Calculated properties

r2SCAN predicts that Li4YPu3S8 in R-3m has a mean Bader atomic volume of lithium of 4.0 Å³, a mean Bader atomic volume of yttrium of 14.3 Å³, a mean Bader atomic volume of plutonium of 20.0 Å³ and a mean Bader atomic volume of sulfur of 31.2 Å³.

r2SCAN gives Sr2Cu2ZnAl in #72 a mean Bader atomic volume of strontium of 23.8 Å³, a mean Bader atomic volume of copper of 32.1 Å³, a mean Bader atomic volume of zinc of 18.1 Å³ and a mean Bader atomic volume of aluminum of 13.6 Å³.